Simulation summary

At the r²SCAN level, Ca₂OTe [P4/nmm, tetragonal] shows a distance to the convex hull of 26 meV per atom, a cohesive energy of the solid of 4.86 eV/atom, a density of 4.05 g/cm³ and a heat of formation with spin-orbit effects included of -2.541 eV/atom.